With TPSS, we obtain for Pt6SiGe2 (space group P-6) a DOS near E<sub>F</sub> (about ±0.2 eV) of 0.212 states/eV per atom.